Simulation summary

Hf2PtAu (Cmmm, #65) by MACE-MPA-0 (machine-learned potential) -> volume 19.1 Å³ per atom
Al4BAs3Sb2 (R3m), at 0.5 GPa by GGA-PBEsol -> volume 23.3 Å³ per atom
Al2SnTe (I-42d) by PET-MAD-S 1.6 (machine-learned potential) -> volume 30.2 Å³ per atom
InGa4BP6 (P3m1, #156) by DFT-LDA -> volume 19.1 Å³ per atom
Hf4Au4InGa3 (P-43m, #215), at 2 GPa by GGA-PBEsol -> volume 20.0 Å³ per atom
FrBe2BO3F2 (R32), +2% biaxial strain in the (0001) plane by GGA-PBEsol -> volume 14.2 Å³ per atom
IrCo2Al3 (Cmmm, #65) by PET-OMat-S (machine-learned potential) -> volume 12.4 Å³ per atom
YNiAuZn (R3m), +1.5% biaxial strain in the (0001) plane by GGA-PBEsol -> volume 18.0 Å³ per atom
LiPdP (F-43m, #216) by MACE-MPA-0 (machine-learned potential) -> volume 15.4 Å³ per atom
Ca2MgRh2 (Immm, #71) by r²SCAN -> volume 21.3 Å³ per atom
NaLi2YAs2 (P-3m1) by r²SCAN -> volume 19.1 Å³ per atom
Nb2PtPd3 (Pmm2, #25) by GGA-PBEsol -> volume 15.3 Å³ per atom
La2InGe (Amm2, #38) by AM05 -> volume 28.8 Å³ per atom
GaAl2P3 (P3m1, #156) by PET-MAD-S 1.6 (machine-learned potential) -> volume 20.4 Å³ per atom
RbCsZn2P2 (P-3m1, #164) by HSE -> volume 27.7 Å³ per atom
Ta3Ni (Pm-3n, #223) by r²SCAN+rVV10 -> volume 16.1 Å³ per atom